Simulation summary

formula	case	theory	interatomic distance R(Ti-Cl) for the bond cleaved during the reaction [Å]	Ti-Cl MBO (bond broken on reaction)	interatomic distance R(H-N) for the bond cleaved during the reaction [Å]	H-N MBO (bond broken on reaction)	Ti–N distance (bond formed in the reaction) [Å]	Mayer bond index of the Ti-N bond that the reaction creates
pre-reactive complex for the protonolysis reaction Ti(NH$_{2}$)$_{3}$Cl + NH$_{3}$ → Ti(NH$_{2}$)$_{4}$ + HCl in the gas phase	calculated as a singlet	ωB97X-D3(BJ)	2.30	0.88	1.01	0.97	2.35	0.29